We ran HSE on RbPrZnS3 [Pnma] (remark: with a line 88% as strong at 202 cm⁻¹) and found that its HSE06 frequency of the most intense IR mode is 187 1/cm.